DFT results

Calculations on Cs2AcLaS4 [P2/m] with r2SCAN+SOC yield a formation energy of -2.20 eV atom⁻¹.
With PBEsol, we obtain for Ni2CuIn4 [I4/mmm] a formation energy of -0.05 eV atom⁻¹.
Calculations on Pb3 S1 Se1 Te3 Zn2 [Cm, No. 8] with WC (remark: doubtful: it includes the strain energy of another functional's geometry) yield a formation energy of -0.32 eV atom⁻¹.
With SG4, we obtain for Al1 Ca1 Mg1 Zn2 [I4̄m2, No. 119] a formation energy of -0.18 eV atom⁻¹.
With PBEsol, we obtain for Mo8SiGe3 [P422] a formation energy of -0.09 eV atom⁻¹.
Calculations on MgGa2HfO6 [R3] with WC yield a formation energy of -2.60 eV atom⁻¹.
Calculations on Cu2 In1 Mg1 [P4/mmm, No. 123] with PBEsol yield a formation energy of -0.04 eV atom⁻¹.
With HSE06, we obtain for Al4 Hf1 Ir5 [P4/mmm, No. 123] a formation energy of -1.17 eV atom⁻¹.
With PBEsol, we obtain for Ge4 Lu2 Mn1 Ni3 [C222, No. 21] a formation energy of -0.62 eV atom⁻¹.
With RPA@r2SCAN, we obtain for CaSnO2S [P4mm] a formation energy of -2.15 eV atom⁻¹.
Calculations on As1 In6 N1 P4 [P3m1, No. 156] with r2SCAN+D4 yield a formation energy of -0.23 eV atom⁻¹.
Calculations on Co2 La1 Mn2 P4 Y1 [C222, No. 21] with PBEsol yield a formation energy of -1.08 eV atom⁻¹.
Calculations on Bi2 Cl1 In1 S4 [C2/m, No. 12] with r2SCAN+D3(BJ)-ATM (remark: doubtful: it includes the strain energy of another functional's geometry) yield a formation energy of -0.76 eV atom⁻¹.
Calculations on SnGe4C [I-4m2] with HSE06 yield a formation energy of 0.55 eV atom⁻¹.
With LDA, we obtain for Al1 Au1 Ta1 [I4mm, No. 107] (remark: doubtful: it includes the strain energy of another functional's geometry) a formation energy of -0.26 eV atom⁻¹.
With PET-MAD-S 1.6 (machine-learned potential), we obtain for F4 Tl2 Zn1 [I4/mmm, No. 139] a formation energy of -2.25 eV atom⁻¹.
With PET-OMAD-S (machine-learned potential), we obtain for As3 Ga2 In4 N3 [Pmm2, No. 25] a formation energy of -0.01 eV atom⁻¹.
Calculations on VPd [P4/nmm] with HSE06 (remark: doubtful: it includes the strain energy of another functional's geometry) yield a formation energy of -0.26 eV atom⁻¹.
With PBEsol, we obtain for Mg1 Si1 Zr2 [P4/mmm, No. 123] a formation energy of -0.32 eV atom⁻¹.
With r2SCAN, we obtain for Hg1 Se2 Te3 Zn4 [R3m, No. 160] a formation energy of -0.55 eV atom⁻¹.
With r2SCAN+D3(BJ), we obtain for Hf2 S2 Se4 Ti1 [P1̄, No. 2] a formation energy of -1.56 eV atom⁻¹.
With RPA@PBEsol, we obtain for Au2 Ti1 [I4/mmm, No. 139] (remark: doubtful: it includes the strain energy of another functional's geometry) a formation energy of -0.47 eV atom⁻¹.
Calculations on Hf3 S3 Se2 Te1 [R3, No. 146] with PET-OMAD-S+D3(BJ) (machine-learned potential) yield a formation energy of -1.42 eV atom⁻¹.
With N12, we obtain for Br1 I2 K3 [P3̄m1, No. 164] a formation energy of -1.50 eV atom⁻¹.